DFT results

C (Fd-3m), vacancy of C next to a vacancy of C, charge -1, spin 1/2, about Cs symmetry, nucleus: C with 4 C at 1.54 to 1.55 Å, 2.46 Å from the atom with the most spin, mean of 2 alike
functional: PBEsol on HSE06 geometries
remark: may be spin-contaminated
¹³C Fermi contact term a: 19.1 MHz
anisotropic ¹³C HFC A$_{aniso}$ (A∥ = A$_{iso}$ + 2A_aniso): 2.55 MHz
atomic spin population (Voronoi partitioning): 0.020 electrons

4H-CSi, substitutional Mg on the Si site complexed with substitutional B on the Si site (Mg$_{Si}$–B$_{Si}$), 4H polytype, charge -1, spin 1, on the quasi-cubic site of Si and the quasi-cubic site of Si, about C1 symmetry, nucleus: C with 3 Si at 1.85 to 1.86 Å and 1 Mg at 2.16 Å, 3.53 Å from the atom with the most spin
functional: r²SCAN on HSE06 geometries
remark: the ground state is unsure; in a test radical the isotropic part was over 25% off the all-electron value
¹³C Fermi contact term a: 35.0 MHz
anisotropic ¹³C HFC A$_{aniso}$ (A∥ = A$_{iso}$ + 2A_aniso): 22.4 MHz

InP, substitutional C on the P site complexed with substitutional C on the P site (C$_{P}$–C$_{P}$), charge +1, spin 1/2, about Cs symmetry, nucleus: C with 1 C at 1.26 Å and 3 In at 2.34 to 2.57 Å, part of the defect, 5.12 Å from the atom with the most spin
functional: PBEsol on HSE06 geometries
remark: this charge is never the stable one
¹³C Fermi contact term a: -0.37 MHz
anisotropic ¹³C HFC A$_{aniso}$ (A∥ = A$_{iso}$ + 2A_aniso): 0.04 MHz
atomic spin population (Voronoi partitioning): -0.001 electrons

h-BN (P6$_{3}$/mmc, no. 194), substitutional C on the B site complexed with substitutional Be on the B site (C$_{B}$–Be$_{B}$), at the measured lattice, charge -1, spin 1/2, about Cs symmetry, nucleus: C with 3 N at 1.36 to 1.42 Å, part of the defect and with the most spin
functional: HSE
¹³C Fermi contact term a: 75.1 MHz
anisotropic ¹³C HFC A$_{aniso}$ (A∥ = A$_{iso}$ + 2A_aniso): 63.1 MHz
atomic spin population (Voronoi partitioning): 0.506 electrons
s-projected spin magnetization within the atom's PAW sphere: 0.022 electrons
l = 1 component of the spin population in the atom's PAW sphere: 0.325 electrons